Crystal; Space group; Case; Theory; Result
palladium dioxide (PdO2); P-3m1; -; PET-MAD-S 1.6+D3(BJ) (machine-learned potential); lowest optical phonon at the zone centre (negative if imaginary) 502.6 cm⁻¹
Ca4AsP11; P1; -; r²SCAN; lowest optical phonon at the zone centre (negative if imaginary) 61.63 cm⁻¹
Ga2AlNP2; I-4m2; +1.5% uniaxial strain along [001]; GGA-PBEsol; "lowest optical phonon at the zone centre (negative if imaginary) 107.0 cm⁻¹; mean lattice thermal conductivity at 300 K 23.68 W/(m K); lattice thermal conductivity across the c axis at 300 K 25.94 W/(m K); mean lattice thermal conductivity at 300 K with a single isotope of each element 24.14 W/(m K)"
BaCaBiTaO6; Cm; on the lattice of BaSrBiTaO6; GGA-PBEsol; lowest optical phonon at the zone centre (negative if imaginary) -63.12 cm⁻¹